Computed values

formula	space group	case	measured	functional	remark	result
SiC	P-3m1	-	SiC (4-layer polytype, P63mc): density = 3.21 g/cm³ (ceramic, sintered, mixed 4H/6H, powder with 0.6 wt% O); SiC (phase not stated): cohesive energy = 6.34 eV per atom	DFT (r2SCAN)	-	mass density 3.15 g/cm3; energy above the convex hull of competing phases 134 meV per atom; cohesion energy 6.31 eV per atom
GaAl4Cr2V5O18	P-1	(001) surface	-	DFT (r2SCAN)	on (001), nearest to Ga and O	dissociative adsorption barrier of gas-phase H2 (r2SCAN) 0.28 eV; r2SCAN E_act for H2_ads dissociation 0.58 eV; r²SCAN transition state energy for dissociative chemisorption of H2 0.28 eV
ZrSe5	Cmcm	-	-	optB86b-vdW	-	cell volume per atom 26.2 Å³ per atom
Ga17As15	I-43m	(110) surface	-	DFT (r2SCAN)	-	adsorption energy of the undissociated H2 molecule with the r²SCAN meta-GGA -0.08 eV
Hf10O21Sn	P-1	-	-	DFT (PBEsol)	-	magnetization M 0.00 μB per atom
As3In5Te2	P3m1	-	-	r2SCAN+rVV10	-	mass density 5.69 g/cm3; energy above the convex hull of competing phases 61 meV per atom; cohesion energy 3.07 eV per atom; density of states at the Fermi energy 0.04 per eV per atom
Hf2Hg2Mn	I4/mmm	-	-	DFT (r2SCAN)	-	enthalpy of formation -0.03 eV per atom
θ-Al2O3	-	(100) surface	-	DFT (r2SCAN)	-	E_vac − E_VBM 7.11 eV